DFT results

Task: estimate the r²SCAN+rVV10 result for the Pt(111)/TiGe$_2$(111) interface.
Answer: work of separation 3.60 J/m², shortest distance across 2.31 Å and contact potential 1.34 eV

Q: What does r²SCAN+rVV10 give for Fm-3m ScS(100) on Fm-3m ZrN(100)?
A: The work of separation is 0.967 J/m², the shortest distance across is 2.37 Å and the contact potential is 0.732 eV.

Task: estimate the r²SCAN+rVV10 result for the Pt$_2$Te$_3$(0001)/Ru(0001) interface.
Answer: work of separation 2.01 J/m², shortest distance across 2.57 Å and contact potential -0.447 eV

Task: estimate the r²SCAN+rVV10 result for the LaS(100)/ScPt$_3$(111) interface.
Answer: work of separation 2.38 J/m², shortest distance across 2.73 Å and contact potential -2.95 eV

Q: What does r²SCAN+rVV10 give for the Re(0001)/ZrC(001) interface?
A: The work of separation is 3.46 J/m², the work of adhesion (at most twice the metal's surface energy) is 3.46 J/m², the contact angle is 85.4 degrees and the spacing is 2.17 Å.

Q: What does r²SCAN+rVV10 give for R-3m CdCl2(0001) on F-43m ZnS(111)A?
A: The work of separation is 0.297 J/m², the shortest distance across is 2.98 Å and the interface dipole is -0.483 eV.

Task: estimate the r²SCAN+rVV10 result for the hexagonal BN(0001)/SrGeTeO$_6$(0001) interface.
Answer: work of separation 0.359 J/m², shortest distance across 2.97 Å and interface dipole 0.243 eV

Q: What does r²SCAN+rVV10 give for the V$_2$GaC(0001)/ZnSiN$_2$(120) interface (remark: this method failed a lab check: work of separation)?
A: The work of separation is 3.86 J/m².

Q: What does r²SCAN+rVV10 give for the SrS(100)/BaMg$_2$P$_2$(10$\bar{1}$1) interface?
A: The work of separation is 0.864 J/m², the shortest distance across is 2.53 Å and the interface dipole is -0.254 eV.

Task: estimate the r²SCAN+rVV10 result for the Cr$_3$C$_2$(001)/tetragonal GeO$_2$(100) interface, lattice match 3 (remark: this method failed a lab check: work of separation).
Answer: work of separation 2.91 J/m²

Task: estimate the r²SCAN+rVV10 result for the Cu(100)/Y$_2$Ti$_2$O$_7$(100) interface (remark: this method failed a lab check: work of separation).
Answer: work of separation 0.872 J/m²

Task: estimate the r²SCAN+rVV10 result for Fm-3m Cu(111) on R-3m Bi(0001).
Answer: work of separation 1.22 J/m², shortest distance across 2.62 Å and contact potential 0.841 eV

Task: estimate the r²SCAN+rVV10 result for the V$_2$AlC(0001)/Ti$_3$O(0001) interface.
Answer: work of separation 4.97 J/m², shortest distance across 2.74 Å and contact potential 0.135 eV

Q: What does r²SCAN+rVV10 give for the Li$_2$O(111)/Bi$_2$O$_2$Se(112) interface?
A: The work of separation is 0.854 J/m², the shortest distance across is 1.81 Å and the interface dipole is -1.17 eV.

Q: What does r²SCAN+rVV10 give for the ScSe(100)/Co$_2$MnSi(211) interface, lattice match 2?
A: The work of separation is 2.41 J/m², the shortest distance across is 2.41 Å and the contact potential is -1.25 eV.

Q: What does r²SCAN+rVV10 give for 4H SiC(11-20) on R-3c Ga2O3(01-12)?
A: The work of separation is 3.80 J/m², the shortest distance across is 1.67 Å and the interface dipole is 0.812 eV.